formula & case & functional & remark & base-10 logarithm of the unimolecular rate constant from the adsorbed state in s⁻¹ at 250 °C \\
\hline
amorphous HfO$_2$ with 6.7 OH per 100 Å² of surface & reaction O-H* + Hf(MeCp)2Me2 → O-Hf(MeCp)Me2* + MeCpH (Hf(MeCp)2Me2 = dimethylbis(methylcyclopentadienyl)hafnium) at a full inhibitor layer of aniline (bound by aniline + OH* → C6H6N* + H2O; 4.2 per nm²), less one molecule per cell,, A = 1.19 nm², P = 10 Pa & transition-state theory on rev-vdW-DF2//r²SCAN+rVV10 & not checked against measurements; a surface atom is drawn up, over an unknown barrier; an unconfirmed saddle; one patch of a glass that a learned potential made; with estimated vibrations & -15.8 \\